First-principles data

* TaSeS (R3m): r2SCAN+rVV10 magnetic moment per atom 0.24 μB/atom
* double perovskite Sr2MgReO6: r2SCAN magnetic moment per atom 0.10 μB/atom
* triclinic Ag6CoF12 (P-1, No. 2): r2SCAN+U magnetic moment per atom 0.05 μB/atom
* tetragonal CuMnTeO6 (P42nm, No. 102): r2SCAN magnetic moment per atom 0.22 μB/atom
* monoclinic FeTe2O5Br (P21/c, No. 14): r2SCAN+U+rVV10 magnetic moment per atom 0.00 μB/atom
* tetragonal SrFeC (P4/nmm, No. 129): r2SCAN+rVV10 magnetic moment per atom 0.00 μB/atom
* Ba2Mn3As2O2 (I4/mmm): r2SCAN magnetic moment per atom 0.00 μB/atom
* Ba8Rh3S (R-3m): r2SCAN+rVV10 magnetic moment per atom 0.17 μB/atom
* orthorhombic Fe5Ni3 (Cmmm, No. 65): r2SCAN magnetic moment per atom 2.06 μB/atom [observed: Fe0.625Ni0.375 (alloy): saturation moment per atom = 1.914 μB (2 K, mean moment, mainly fcc)]
* Ba4Mn3ScO12 (R-3m): r2SCAN magnetic moment per atom 0.00 μB/atom
* monoclinic ZrCr5P3 (P21/m, No. 11): r2SCAN magnetic moment per atom 0.00 μB/atom
* triclinic CaNiP2O7 (P-1, No. 2): r2SCAN+U magnetic moment per atom 0.00 μB/atom
* NiFe(PO4)2 (R3): r2SCAN+U magnetic moment per atom 0.00 μB/atom
* monoclinic Ba2La2Co4O11 (P2/m, No. 10): r2SCAN+U magnetic moment per atom 0.00 μB/atom
* Eu2Br5 (P21/m): r2SCAN+rVV10 magnetic moment per atom 1.86 μB/atom
* spinel Cu2GeO4: r2SCAN magnetic moment per atom 0.00 μB/atom
* W3O7(PO4) (P212121): r2SCAN magnetic moment per atom 0.00 μB/atom
* SrRuO4 (I41/a): r2SCAN magnetic moment per atom 0.00 μB/atom
* orthorhombic Sr(VO)2(PO4)2 (Fdd2, No. 43): r2SCAN+U magnetic moment per atom 0.13 μB/atom
* ZnMn2Se4 (Fd-3m): r2SCAN magnetic moment per atom 1.14 μB/atom
* Zr2V3Ru (P63/mmc): r2SCAN magnetic moment per atom 0.00 μB/atom
* rhombohedral CrTa3(PO4)6 (R3, No. 146): r2SCAN+U magnetic moment per atom 0.09 μB/atom
* monoclinic Pu(HF2)F3 (C2/c, No. 15): r2SCAN+rVV10 magnetic moment per atom 0.00 μB/atom
* rhombohedral Ag2NiO2 (R-3m, No. 166): r2SCAN+U magnetic moment per atom 0.00 μB/atom